| Compound | Space group | System | Functional | DOS near EF (about ±0.4 eV) [states/eV per atom] |
|---|---|---|---|---|
| NiCo2Ru2Si10 | Cm, #8 | (001) plane strained biaxially by +3% | BLYP | 0.378 |